Computed values

With r2SCAN meta-GGA, we obtain for a free-standing [001] NW (diameter 1.28 nm) of WSi2 (space group I4/mmm, No. 139) (75 atoms per repeat, as W25Si50) a broken-bond fraction of the ideal bulk-truncated structure (bulk bonds ≤ 3.13 Å) of 16 % and a fraction of undercoordinated atoms in the ideal bulk-cut structure of 64 %.